- W2VS4Se2 [P3m1], no spin: SCAN+rVV10 (remark: doubtful: it includes the strain energy of another functional's geometry) energy relative to the ferromagnetic start 170.7 meV per V atom
- In₄PAsBiSb [Pm, #6]: PBEsol volume 31.3 Å³ per atom
- CS₂ [Pnma, #62]: HSE06+D3 computed smallest direct gap 4.340 eV, hole mass (harmonic mean over directions) 2.147 m_e
- Rh₂₁CoPt₂ [Immm, #71]: SevenNet-l3i5 (machine-learned potential) (remark: without LO-TO splitting) highest zone-center phonon frequency 229 cm⁻¹
- BaAl₂Mn₂O₈ [P-3, #147]: PBEsol largest spin moment on one atom 2.553 μB
- TaNi [Pm-3m]: r2SCAN+SOC (remark: doubtful: a missing or small moment may come from starting with too little spin, or none) density of states within about 0.2 eV of the Fermi level 1.320 states/eV per atom
- C₃Br₃N₃ [C2/c, #15], on the lattice of C3Cl3N3: r2SCAN+D3(BJ) mean electron effective mass 1.52 electron masses
- ordered Hg₀.₂₅Zn₀.₇₅S [P3m1, #156]: r2SCAN (remark: doubtful) static dielectric constant 10.8